Calculated properties

r2SCAN meta-GGA run on Zn9Cu3Ti (No. 12) finished: average Ti Bader charge = 1.32 e, average Cu Bader charge = -0.31 e, average Zn Bader charge = -0.04 e
r2SCAN meta-GGA run on Ag2RhCa4 (No. 166) finished: resistivity–mean free path product along the worst axis = 23.9 ×10⁻¹⁶ Ω m²
r²SCAN+rVV10 run on Cs2PoBr4Cl2 (No. 139) finished: electron density-of-states effective mass = 1.3 m_0, effective conduction band density of states (300 K) = 3.8e+19 cm^-3, energy offset of the second conduction band from the first = 0.92 eV, hole effective mass = 1.7 m_0, valence-band density-of-states effective mass = 3.8 m_0, effective valence band density of states (300 K) = 1.9e+20 cm^-3
r2SCAN meta-GGA run on MoPu2Ca3N6 (No. 12) finished: formation enthalpy = -1.26 eV per atom